LAK on r2SCAN geometries run on amorphous oxide with a metal composition of In:Ga:Zn = 5:1:3, Zn atom (neighbours O at 1.82, 1.84 and 1.99 Å; nearest metal Ga at 2.78 Å; 2.66 Å from the defect) at an O vacancy (charge +2; the missing O was bonded to 1 Ga and 2 Zn; nearest metals Zn at 2.4 Å, Ga at 2.5 Å, Zn at 2.7 Å, Zn at 3.0 Å and Zn at 3.4 Å) (remark: such values missed their lab check; a learned potential made the glass; includes a lasting rearrangement of the glass) finished: quadrupole coupling C_Q of ⁶⁷Zn = 49.9 MHz, field-gradient asymmetry η = 0.79
r2SCAN meta-GGA run on amorphous In-Ga-Zn oxide (In:Ga:Zn = 1:3:2), Zn atom (bonded to 5 O; 3.56 Å from the defect) at an O vacancy (charge +2; the missing O was bonded to 1 In, 1 Ga and 2 Zn; nearest metals In at 2.4 Å, Zn at 2.5 Å, Zn at 2.8 Å, Ga at 3.0 Å and Ga at 3.3 Å) (remark: such values missed their lab check; a learned potential made the glass) finished: quadrupole coupling C_Q of ⁶⁷Zn = 16.8 MHz, field-gradient asymmetry η = 0.29
r2SCAN meta-GGA run on amorphous InZnO_x (In/Zn = 2/1), Zn atom (bonded to 4 O; 3.77 Å from the defect) at interstitial H (charge -1; as H on metal; nearest metals Zn at 1.6 Å, Zn at 1.7 Å, In at 3.0 Å, Zn at 3.3 Å and In at 3.4 Å) (remark: such values missed their lab check; a learned potential made the glass; usually not the lowest form at this charge) finished: quadrupole coupling C_Q of ⁶⁷Zn = 18.3 MHz, field-gradient asymmetry η = 0.88
r2SCAN meta-GGA run on low-density amorphous InGaZnO4 (4.75 g/cm³), Zn atom (bonded to 4 O at 1.89 to 2.08 Å), undefected host, quenched structure no. 7 (remark: such values missed their lab check; a learned potential made the glass) finished: quadrupole coupling C_Q of ⁶⁷Zn = 23.9 MHz, field-gradient asymmetry η = 0.70
r2SCAN meta-GGA run on amorphous oxide with a metal composition of In:Ga:Zn = 1:1:4, Zn atom (bonded to 4 O; 3.67 Å from the defect) at an O vacancy holding one H (charge -1; as H on metal; the missing O was bonded to 2 Ga and 1 Zn; nearest metals Ga at 1.8 Å, Zn at 1.9 Å, Ga at 2.7 Å, Ga at 3.1 Å and Ga at 3.4 Å) (remark: such values missed their lab check; a learned potential made the glass; it may ionize in a larger cell; metals trap two of the electrons, and in HSE06 such forms are almost never as stable as charge +1) finished: quadrupole coupling C_Q of ⁶⁷Zn = -17.9 MHz, field-gradient asymmetry η = 0.53
HSE06 on r2SCAN geometries run on amorphous InZnO_x (In/Zn = 1/1), Zn atom (bonded to 4 O; 3.70 Å from the defect) at interstitial H (charge +1; as a hydroxyl; nearest metals Zn at 2.5 Å, Zn at 2.6 Å, Zn at 2.6 Å, Zn at 2.7 Å and Zn at 2.7 Å) (remark: such values missed their lab check; a learned potential made the glass; the structure isn't a minimum in HSE06; includes a lasting rearrangement of the glass) finished: quadrupole coupling C_Q of ⁶⁷Zn = -33.4 MHz
r2SCAN meta-GGA run on amorphous In-Ga-Zn oxide (In:Ga:Zn = 1:3:6), Zn atom (bonded to 5 O; 3.50 Å from the defect) at an O vacancy holding two H (charge 0; as two H on metals; the missing O was bonded to 1 In, 1 Ga and 2 Zn; nearest metals Ga at 1.8 Å, Zn at 1.8 Å, Zn at 2.5 Å, In at 2.9 Å and Zn at 3.5 Å) (remark: such values missed their lab check; a learned potential made the glass; includes a lasting rearrangement of the glass) finished: quadrupole coupling C_Q of ⁶⁷Zn = 13.5 MHz, field-gradient asymmetry η = 0.83
r2SCAN meta-GGA run on amorphous In-Ga-Zn oxide (In:Ga:Zn = 4:1:1), Zn atom (neighbours O at 1.90, 1.96, 2.02 and 2.08 Å; nearest metal Ga at 2.93 Å; 3.48 Å from the defect) at interstitial H (charge +1; as a hydroxyl; nearest metals Zn at 2.3 Å, In at 2.6 Å, Ga at 2.7 Å, In at 2.7 Å and In at 2.9 Å) (remark: such values missed their lab check; a learned potential made the glass; includes a lasting rearrangement of the glass) finished: quadrupole coupling C_Q of ⁶⁷Zn = -23.9 MHz, field-gradient asymmetry η = 0.18
HSE06 on r2SCAN geometries run on amorphous oxide with a metal composition of In:Ga:Zn = 1:1:2, Zn atom (bonded to 4 O; 2.95 Å from the defect) at an O vacancy holding two H (charge 0; as two H on metals; the missing O was bonded to 2 In and 2 Zn; nearest metals Zn at 1.8 Å, In at 2.2 Å, In at 2.4 Å, Zn at 3.0 Å and Ga at 3.4 Å) (remark: such values missed their lab check; a learned potential made the glass) finished: quadrupole coupling C_Q of ⁶⁷Zn = 38.8 MHz
LAK on r2SCAN geometries run on amorphous oxide with a metal composition of In:Ga:Zn = 2:1:1, Zn atom (neighbours O at 1.96, 2.00, 2.07, 2.14 and 2.15 Å; nearest metal In at 2.96 Å; 2.23 Å from the defect) at an O vacancy (charge +2; the missing O was bonded to 2 In, 1 Ga and 1 Zn; nearest metals Zn at 2.2 Å, Ga at 2.4 Å, In at 2.4 Å, In at 2.6 Å and Zn at 3.5 Å) (remark: such values missed their lab check; a learned potential made the glass) finished: quadrupole coupling C_Q of ⁶⁷Zn = 20.6 MHz, field-gradient asymmetry η = 0.80
r2SCAN meta-GGA run on amorphous In-Ga-Zn oxide (In:Ga:Zn = 3:1:1), Zn atom (bonded to 4 O; 3.42 Å from the defect) at interstitial H (charge -1; as a hydroxyl; nearest metals In at 2.7 Å, In at 2.8 Å, In at 2.9 Å, Ga at 2.9 Å and Zn at 3.1 Å) (remark: such values missed their lab check; a learned potential made the glass; it may ionize in a larger cell; metals trap two of the electrons, and in HSE06 such forms are almost never as stable as charge +1; includes a lasting rearrangement of the glass) finished: quadrupole coupling C_Q of ⁶⁷Zn = 33.8 MHz, field-gradient asymmetry η = 0.41
r2SCAN meta-GGA run on amorphous oxide with a metal composition of In:Ga:Zn = 5:1:6, Zn atom (bonded to 5 O at 2.02 to 2.22 Å), undefected host, quenched structure no. 2 (remark: such values missed their lab check; a learned potential made the glass) finished: quadrupole coupling C_Q of ⁶⁷Zn = 24.6 MHz, field-gradient asymmetry η = 0.55
LAK on r2SCAN geometries run on amorphous oxide with a metal composition of In:Ga:Zn = 2:1:2, Zn atom (bonded to 4 O; 3.07 Å from the defect) at interstitial H (charge -1; as H on metal; nearest metals In at 1.9 Å, In at 2.0 Å, Zn at 3.1 Å, Zn at 3.3 Å and Zn at 3.5 Å) (remark: such values missed their lab check; a learned potential made the glass; usually not the lowest form at this charge; includes a lasting rearrangement of the glass) finished: quadrupole coupling C_Q of ⁶⁷Zn = -23.1 MHz
r2SCAN meta-GGA run on amorphous GaZnO_x (Ga/Zn = 1/1), Zn atom (bonded to 4 O at 1.91 to 2.06 Å), undefected host, quenched structure no. 2 (remark: such values missed their lab check; a learned potential made the glass; the sign means little, as η is near 1) finished: quadrupole coupling C_Q of ⁶⁷Zn = -21.0 MHz, field-gradient asymmetry η = 0.94
HSE06 on r2SCAN geometries run on amorphous In-Zn oxide (In:Zn = 1:2), Zn atom (bonded to 4 O; 3.13 Å from the defect) at interstitial H (charge -1; as a hydroxyl; nearest metals Zn at 2.3 Å, Zn at 2.6 Å, Zn at 2.6 Å, Zn at 2.6 Å and Zn at 2.7 Å) (remark: such values missed their lab check; a learned potential made the glass; it may ionize in a larger cell; metals trap two of the electrons, and in HSE06 such forms are almost never as stable as charge +1) finished: quadrupole coupling C_Q of ⁶⁷Zn = 27.9 MHz
r2SCAN meta-GGA run on amorphous In-Zn oxide (In:Zn = 1:3), Zn atom (bonded to 4 O; 3.94 Å from the defect) at an O vacancy (charge +2; the missing O was bonded to 4 In; nearest metals In at 2.2 Å, In at 2.5 Å, In at 2.6 Å, In at 2.6 Å and Zn at 2.9 Å) (remark: such values missed their lab check; a learned potential made the glass) finished: quadrupole coupling C_Q of ⁶⁷Zn = 21.3 MHz, field-gradient asymmetry η = 0.81